Mg2SnZn9O12 [P31m]
functional: GGA-PBEsol
remark: doubtful
hole mass (harmonic mean over directions): 2.122 m_e

trigonal MoS3SeW [No. 156], neutral sulfur vacancy defect (VS) (site 3 of 6), simulation box of 36 atoms
functional: HSE06@PBE
calculated gap between filled and empty levels: 0.633 eV

Mo2SSe2Te, tantalum atom occupying a molybdenum lattice site (TaMo) (next to 2 Mo, 2 S, 3 Se and 1 Te) in a sheet, on 1 of 12 sublattice sites
functional: optB88-vdW
remark: doubtful: it includes the strain energy of another functional's geometry
substitution energy: -0.7 eV

cubic Ba2O6SnTi [No. 225], hafnium atom occupying a tin lattice site (HfSn), on 1 of 4 sublattice sites
functional: LDA
remark: doubtful: it includes the strain energy of another functional's geometry
substitution energy: -5.7 eV

S2Ta, antimony atom occupying a tantalum lattice site (SbTa) in a sheet, on 1 of 12 sublattice sites
functional: GGA-PBE
remark: doubtful: it includes the strain energy of another functional's geometry
substitution energy: 3.2 eV

Ca2Pb3SnSb2 [P-4m2]
functional: PET-OMat-S (machine-learned potential)
elastic constant C44: 15.62 GPa
highest zone-centre vibration of the computed cell: 146.2 cm⁻¹

1T-PtSe2 [No. 164]
functional: r2SCAN+SOC
calculated band gap: 0.0 eV
measured: PtSe2 (1T, P-3m1): band gap = 0.62 eV (film, bilayer, scanning tunneling spectroscopy)

B1 PbS, neutral lead vacancy defect (VPb), S-rich environment, 32 atoms per supercell
functional: r²SCAN
formation energy: 1.4 eV

triclinic Al3GaMg2O8 [No. 1], neutral oxygen vacancy defect (VO) (site 7 of 8), simulation box of 28 atoms
functional: r²SCAN
mean outward shift of the defect site's first shell of neighbours: -0.133 Å
largest shift of a host atom: 0.227 Å

trigonal AlMoSi [No. 153]
functional: LAK
density of states within about 0.4 eV of the Fermi level: 0.412 states/eV per atom

ScInN2 [R-3m], (11-20) surface, 4.9 Å film
functional: r²SCAN
surface energy: 2.5 J/m²

paratellurite (O2Te)
functional: GGA-PBE
lattice constant a: 4.976 Å
lattice constant c: 7.629 Å
measured: a = 4.81, c = 7.613 Å (paratellurite, tetragonal)